Calculated properties

According to DFT (PBEsol), orthorhombic tridymite (SiO2) (C222_1) (+1% axial strain in the [100] direction) has a strain energy of -0.021 meV per atom and a uniaxial normal stress (compression negative) of 0.492 GPa.
According to HSE06 hybrid DFT, molybdenum telluride (Mo3Te4) (R-3) (-0.8% (11-20) biaxial strain) has a strain energy of 0.297 meV per atom and an average in-plane stress (tensile positive) of -0.354 GPa.
According to DFT-LDA, InGaPAs (Cm) (+2% uniaxial strain along [001]) has a strain energy of 2.872 meV per atom and a uniaxial normal stress (compression negative) of 1.943 GPa.
At the MACE-MPA-0 (machine-learned potential) level, titanium molybdenum tantalum carbide (TiMoTaC3) (P3m1) (-3% [0001] uniaxial strain, lateral dimensions fixed) shows a strain energy of 17.22 meV per atom and a uniaxial normal stress (compression negative) of -17.77 GPa.
At the MACE-MPA-0 (machine-learned potential) level, chromium cobalt nickel boride (Cr4CoNiB4) (Pmmm) (+2% (100) biaxial strain) shows a strain energy of 9.532 meV per atom and an average in-plane stress (tensile positive) of 8.368 GPa.
According to r2SCAN+D3(BJ), PdHF6 (C2/m) (+0.75% (001) biaxial strain) has a strain energy of -0.332 meV per atom and an average in-plane stress (tensile positive) of 0.308 GPa.
At the DFT (PBEsol) level, Hf5RhRu4 intermetallic (P4/mmm) (+2% (001) biaxial strain) shows a strain energy of 16.39 meV per atom and an average in-plane stress (tensile positive) of 7.971 GPa.
At the PET-OMAD-S (machine-learned potential) level, copper hafnium phosphide (Cu2HfP2) (P-3m1) (-1.5% (0001) biaxial strain) shows a strain energy of 5.283 meV per atom and an average in-plane stress (tensile positive) of -3.949 GPa.